Simulation summary

Task: estimate the DFT-LDA result for the (101) surface of BaAl2Ge2 (I4/mmm) (4.0 Å film) (remark: doubtful: it includes the strain energy of another functional's geometry).
Answer: surface energy γ 0.95 J/m²

Q: What does DFT (r2SCAN) give for TcSrO3(001) (C2/m) (8.2 Å thick film)?
A: The surface energy γ is 1.10 J/m².

Q: What does DFT (r2SCAN) give for PtSrO3(11-20) (R-3) (5.5 Å thick film)?
A: The surface energy γ is 1.18 J/m².

Task: estimate the r2SCAN+SOC result for orthorhombic Mo2C(110) (7.4 Å thick film) (remark: doubtful: it includes the strain energy of another functional's geometry).
Answer: surface energy γ 3.00 J/m²

Task: estimate the PET-OMat-S (machine-learned potential) result for Sn2Ir2Ce(100) (P4/nmm) (4.4 Å thick film).
Answer: surface energy γ 0.49 J/m²

Task: estimate the r2SCAN+SOC result for Al2LaBaGe2(11-20) (P-3m1) (4.3 Å thick film) (remark: doubtful: it includes the strain energy of another functional's geometry).
Answer: surface energy γ 0.92 J/m²

Task: estimate the AM05 result for HgTl2Br4(001) (C2/m) (7.7 Å thick film).
Answer: surface energy γ 0.07 J/m²

Task: estimate the hybrid DFT (HSE06) result for Ni6GeTe2(100) (I4mm) (7.4 Å thick film) (remark: doubtful: it includes the strain energy of another functional's geometry).
Answer: surface energy γ 1.08 J/m²